Ge3SiO8 (space group Cc)
functional: DFT (PBE)
cell volume per atom: 9.3 A^3/atom